compound, case, method, remark, result
defect complex of an oxygen vacancy and an added sulfur atom near the a-HfO₂/a-In₂O₃ heterointerface, distance from interface 1 into the amorphous HfO₂: 0.0 Å, HISS, one site in one model; a lower state of another sort isn't counted; a lower structure may be missing; the defect moves or rebonds away from this site; includes a wider rearrangement of the stack; an unsure charge correction; its depth differs with its charge; not checked against measurements, "defect passivation reaction energy, orthorhombic S₈ chemical-potential reference, exothermic negative, EF at midgap of amorphous In₂O₃ -2.88 eV; energy change on passivating with H₂S and liberating H₂ (negative if exothermic), EF at mid-gap of amorphous In₂O₃ -2.39 eV"
defect complex of an oxygen vacancy and an added sulfur atom near the a-La₂O₃/a-SiO₂ heterointerface, distance from interface 1 into the amorphous La₂O₃: 1.8 Å, r2SCAN meta-GGA, one site in one model; the defect moves or rebonds away from this site; a lower structure may be missing; includes a wider rearrangement of the stack; its depth differs with its charge; not checked against measurements, "defect passivation reaction energy, orthorhombic S₈ chemical-potential reference, exothermic negative, EF at midgap of amorphous La₂O₃ -1.67 eV; energy change on passivating with H₂S and liberating H₂ (negative if exothermic), EF at mid-gap of amorphous La₂O₃ -1.39 eV"
oxygen-vacancy–sulfur complex near the interface of o-Hf₀.₅Zr₀.₅O₂(100) grown on a-SiO₂, "0.3 Å deep in the o-phase Hf₀.₅Zr₀.₅O₂, relative to interface 1", HSE06 hybrid DFT, one site in one model; not checked against measurements, "passivation reaction energy (negative if exothermic) exchanging atoms with orthorhombic S8 (Fermi level at mid-gap of orthorhombic Hf0.5Zr0.5O2) 1.26 eV; passivation reaction energy (negative if exothermic) from H2S, releasing H2 (Fermi level at mid-gap of orthorhombic Hf0.5Zr0.5O2) 1.69 eV"
O vacancy with added S near the SiO₂/Si(001) interface (model 2), at a depth of 0.8 Å in the Si from interface 1, HSE06 hybrid DFT, one site in one model; not checked against measurements, "passivation reaction energy (negative if exothermic) exchanging atoms with orthorhombic S8 (Fermi level at mid-gap of Si) -1.04 eV; passivation energy ΔE_pass with H₂S as precursor and H₂ as by-product (negative = exothermic), EF at midgap of Si -0.62 eV"